Within r2SCAN+U, CoPdPt2O6 (Cmmm) is found to have a phonon free energy Fph(50 K) of 74 meV/atom, a phonon free energy Fph(100 K) of 72 meV/atom, a phonon free energy Fph(200 K) of 64 meV/atom, a phonon free energy Fph(298 K) of 50 meV/atom, a phonon free energy Fph(600 K) of -30 meV/atom and a phonon free energy Fph(1000 K) of -189 meV/atom. CsNi(CN)2Cl (I4/mmm) was studied in r2SCAN, where its phonon free energy Fph(50 K) equals 79 meV/atom, its phonon free energy Fph(100 K) equals 74 meV/atom, its phonon free energy Fph(200 K) equals 57 meV/atom, its phonon free energy Fph(298 K) equals 32 meV/atom, its phonon free energy Fph(600 K) equals -82 meV/atom and its phonon free energy Fph(1000 K) equals -286 meV/atom. Ba3SrMg4F16 (Cm) was studied in r2SCAN, where its phonon free energy Fph(50 K) equals 47 meV/atom, its phonon free energy Fph(100 K) equals 45 meV/atom, its phonon free energy Fph(200 K) equals 31 meV/atom, its phonon free energy Fph(298 K) equals 9 meV/atom, its phonon free energy Fph(600 K) equals -100 meV/atom and its phonon free energy Fph(1000 K) equals -302 meV/atom. Within r2SCAN+U, Rh2O3(II)-type diiron trioxide (Pbcn) is found to have a phonon free energy Fph(50 K) of 67 meV/atom, a phonon free energy Fph(100 K) of 66 meV/atom, a phonon free energy Fph(200 K) of 59 meV/atom, a phonon free energy Fph(298 K) of 45 meV/atom, a phonon free energy Fph(600 K) of -35 meV/atom and a phonon free energy Fph(1000 K) of -196 meV/atom. Li2CdI4 (I-4) was studied in r2SCAN+rVV10, where its phonon free energy Fph(50 K) equals 22 meV/atom, its phonon free energy Fph(100 K) equals 13 meV/atom, its phonon free energy Fph(200 K) equals -18 meV/atom, its phonon free energy Fph(298 K) equals -60 meV/atom, its phonon free energy Fph(600 K) equals -233 meV/atom and its phonon free energy Fph(1000 K) equals -521 meV/atom. SrCuInTe3 (P2_1/m) was studied in r2SCAN+rVV10, where its phonon free energy Fph(50 K) equals 17 meV/atom, its phonon free energy Fph(100 K) equals 10 meV/atom, its phonon free energy Fph(200 K) equals -20 meV/atom, its phonon free energy Fph(298 K) equals -62 meV/atom, its phonon free energy Fph(600 K) equals -235 meV/atom and its phonon free energy Fph(1000 K) equals -524 meV/atom. Fe9O10 (P-1) was studied in r2SCAN+U, where its phonon free energy Fph(50 K) equals 56 meV/atom, its phonon free energy Fph(100 K) equals 55 meV/atom, its phonon free energy Fph(200 K) equals 46 meV/atom, its phonon free energy Fph(298 K) equals 28 meV/atom, its phonon free energy Fph(600 K) equals -64 meV/atom and its phonon free energy Fph(1000 K) equals -242 meV/atom. CdInSbS (R3m) was studied in r2SCAN+rVV10, where its phonon free energy Fph(50 K) equals 24 meV/atom, its phonon free energy Fph(100 K) equals 18 meV/atom, its phonon free energy Fph(200 K) equals -8 meV/atom, its phonon free energy Fph(298 K) equals -46 meV/atom, its phonon free energy Fph(600 K) equals -203 meV/atom and its phonon free energy Fph(1000 K) equals -471 meV/atom. ThCr2Si2-type BaRh2As2 was studied in r2SCAN, where its phonon free energy Fph(50 K) equals 27 meV/atom, its phonon free energy Fph(100 K) equals 22 meV/atom, its phonon free energy Fph(200 K) equals -1 meV/atom, its phonon free energy Fph(298 K) equals -34 meV/atom, its phonon free energy Fph(600 K) equals -180 meV/atom and its phonon free energy Fph(1000 K) equals -433 meV/atom. C4H6CoO6 (P2_1/c) was studied in r2SCAN+U+rVV10, where its phonon free energy Fph(50 K) equals 186 meV/atom, its phonon free energy Fph(100 K) equals 185 meV/atom, its phonon free energy Fph(200 K) equals 179 meV/atom, its phonon free energy Fph(298 K) equals 169 meV/atom, its phonon free energy Fph(600 K) equals 117 meV/atom and its phonon free energy Fph(1000 K) equals 8 meV/atom.